First-principles data

- aqueous cleavage of the Si-C bond of SiF₃-CH₂F (a cluster model of a low-k film, as made or after a plasma) by HF, 3 further explicit waters, etchant at 1 mol/L, associative path: r2SCAN-D4/SMD//B3LYP-D4 (remark: this method missed its lab check) relative Gibbs energy of the pre-reactive complex (25 °C, separated reactants as zero) 23.2 kJ/mol, Gibbs energy of the first transition state relative to the separated reactants (Si-F forms, Si-O forms and H transfer, 25 °C) 59.5 kJ/mol, ΔG(separated reactants → intermediate adduct) at 25 °C 16.0 kJ/mol, ΔG of TS2 vs. separated reactants (Si–C cleavage + H transfer, 25 °C) 105.0 kJ/mol, free energy of the product complex with respect to the isolated reactants at 25 °C -113.4 kJ/mol
- HF-induced splitting of GeH₂(SiH₃)-SiH₃ (SiGe model cluster) at its Ge–Si bond under aqueous conditions, 1 further explicit water, etchant at 1 mol/L, direct path with no adduct: DLPNO-CCSD(T)/CBS//B3LYP-D4 plus ωB97M-V/SMD solvation (remark: this method missed its lab check) relative Gibbs energy of the pre-reactive complex (25 °C, separated reactants as zero) 30.1 kJ/mol, Gibbs free energy of the intermediate (bond cleaved, new group on the central atom) relative to the separated reactants at 25 °C 247.9 kJ/mol, ΔG of TS2 vs. separated reactants (H transfer, 25 °C) 253.4 kJ/mol, free energy of the product complex with respect to the isolated reactants at 25 °C 26.6 kJ/mol
- acid hydrolysis of the Si-H bond of SiH(GeH₃)₂-H (a cluster model of SiGe) with H₃O⁺ in aqueous solution, 3 further explicit waters, etchant at 1 mol/L, direct path with no adduct: LC-ωPBE-D3(BJ)/SMD//B3LYP-D4 (remark: this method missed its lab check; probably too high, as the hydronium must stay beside the bond) relative Gibbs energy of the pre-reactive complex (25 °C, separated reactants as zero) 32.1 kJ/mol, Gibbs energy of activation Δ‡G from separated reactants (silicon–oxygen bond formation, silicon–hydrogen bond cleavage and 3 hydrogen transfers, T = 25 °C) 134.2 kJ/mol, free energy of the product complex with respect to the isolated reactants at 25 °C -7.4 kJ/mol
- oxidation of Si(OSiH₃)(OH)₂-CH₃ (a cluster model of low-k organosilicate glass, OSG) at the Si-C bond by H₂O₂ in the presence of F⁻ in water, 3 further explicit waters, etchant at 1 mol/L, its parts already together, multistep oxidation: ωB97M-V/C-PCM//B3LYP-D4 (remark: this method missed its lab check) relative Gibbs energy of the pre-reactive complex (25 °C, separated reactants as zero) 7.9 kJ/mol, free energy of TS1 (Si–O formation with H transfer) relative to the isolated reactants at 25 °C 78.3 kJ/mol, ΔG(separated reactants → intermediate adduct) at 25 °C 58.7 kJ/mol, Gibbs energy of the second transition state relative to the separated reactants (C-O forms, Si-C breaks, O-O breaks and 2 H transfers, 25 °C) 160.6 kJ/mol, free energy of the product complex with respect to the isolated reactants at 25 °C -333.7 kJ/mol